{"compound": "HfCoNiZn", "space_group": "F-43m", "method": "PET-OMat-S (machine-learned potential)", "V/N [Å³ per atom]": 13.8}
{"compound": "TaNb15", "space_group": "Cmmm", "system": "neutral niobium-site vacancy (site 4 of 7), 32-atom supercell, Nb-rich conditions", "method": "r²SCAN+SOC", "remark": "doubtful: it includes the strain energy of another functional's geometry", "formation energy [eV]": 3.01}
{"compound": "Ca2VIr3", "space_group": "P63/mmc", "system": "neutral calcium-site vacancy, 36-atom simulation cell", "method": "r2SCAN", "mean density of states in a window of roughly ±0.4 eV centred on E_F [states/eV per atom]": 0.725}
{"compound": "LaCoNiP2", "system": "thin film exposing the (100) face, ~8 Å thick", "method": "BLYP", "workfunction [eV]": 3.15}